First-principles data

PdP<sub>3</sub>O<sub>9</sub> (P-1, No. 2)
functional: DFT (r2SCAN)
elastic stiffness C45: 0.5 GPa
elastic stiffness C46: 0.4 GPa
elastic stiffness C56: -5.5 GPa

Co<sub>8</sub>Zn (I4/mmm, No. 139)
functional: DFT (r2SCAN)
Co–Co nearest-neighbor distance: 2.42 Å
shortest Co–Zn distance: 2.53 Å

Ca2Au5Ga3 (P-4m2)
functional: DFT (r2SCAN)
V<sub>zz</sub> at the Ca nucleus: 1.32 ×10²¹ V/m²
η of the EFG at Ca: 0.08
abs(C<sub>Q</sub>) for Ca: 1.31 MHz
highest NQR transition frequency for Ca: 0.279 MHz

InGa<sub>3</sub> (Cmcm, No. 63)
functional: DFT (r2SCAN)
plasma energy: 6.92 eV
√⟨v_F²⟩: 10.7 ×10⁵ m/s
product of resistivity and mean free path: 11.7 ×10⁻¹⁶ Ω m²
minimum unscreened plasma frequency: 6.56 eV
largest principal value of ω<sub>p</sub>: 7.17 eV
product of resistivity and electron mean free path along the most favourable axis: 10.9 ×10⁻¹⁶ Ω m²

BiInSn<sub>2</sub>Se<sub>5</sub> (Cmc2<sub>1</sub>, No. 36)
functional: r²SCAN+rVV10
shortest In–Se distance: 2.54 Å
shortest Sn–Se distance: 2.82 Å
shortest Bi–Se distance: 2.84 Å

Rb<sub>2</sub>NaPaS<sub>4</sub> (P2/m, No. 10)
functional: DFT (r2SCAN)
r2SCAN gap without SOC: 1.86 eV

NbRu<sub>2</sub>Zn (P4/mmm, No. 123)
functional: DFT (r2SCAN)
abs(C<sub>Q</sub>) for Ru: 79.3 MHz
highest NQR transition frequency for Ru: 23.8 MHz
V<sub>zz</sub> at the Zn nucleus: -0.54 ×10²¹ V/m²
η of the EFG at Zn: 0.00
abs(C<sub>Q</sub>) for Zn: 1.58 MHz
highest NQR transition frequency for Zn: 0.474 MHz

NaLiGeF<sub>6</sub> (P312, No. 149)
functional: DFT (r2SCAN)
volume per atom: 11.8 A^3/atom

Sc<sub>3</sub>Cu<sub>4</sub>Si<sub>4</sub> (Immm, No. 71)
functional: DFT (r2SCAN)
D(E<sub>F</sub>): 0.20 per eV per atom

CrSbSe<sub>3</sub> (P2<sub>1</sub>/m, No. 11)
functional: r²SCAN+rVV10
bulk elastic modulus: 36 GPa

Y3Ru2Cu (P4/mmm)
functional: DFT (r2SCAN)
shortest Y–Ru distance: 2.90 Å
shortest Y–Cu distance: 3.02 Å

NaEuIrH<sub>6</sub> (F-43m, No. 216)
functional: DFT (r2SCAN)
V<sub>zz</sub> at the Na nucleus: 0.00 ×10²¹ V/m²
V<sub>zz</sub> at the Eu nucleus: 0.00 ×10²¹ V/m²
V<sub>zz</sub> at the Ir nucleus: 0.00 ×10²¹ V/m²
V<sub>zz</sub> at the H nucleus: 1.12 ×10²¹ V/m²
η of the EFG at H: 0.17
abs(C<sub>Q</sub>) for H: 0.078 MHz